## Lu₂WO₆ (P2/c, monoclinic)
HSE06 results
calculated bandgap: 4.74 eV

## Ta3Ir4In2Sb3 (P-43m)
r2SCAN+rVV10 results
calculated bandgap: 0.43 eV

## (SF3)(BF4) (I-42m)
r2SCANh results
calculated bandgap: 7.52 eV

## AgUS₃ (C2/m, monoclinic)
HSE06 results
calculated bandgap: 1.27 eV